DFT results

With TASK, we obtain for substitutional aluminum (Al_In) with additional fluorine near the a-HfO₂/a-In₂O₃ heterointerface (depth in a-In₂O₃ = 6.7 Å, relative to interface 1) (remark: one site in one model; the glass itself may hold the carrier; includes a wider rearrangement of the stack; involves a charge at which the stack's own anions bond to each other; the same calculation in HSE06 missed its lab check) a (+2/+1) charge transition level above the VBM of amorphous In₂O₃ of 0.63 eV and a (+1/-1) charge transition level above the VBM of amorphous In₂O₃ of 0.79 eV.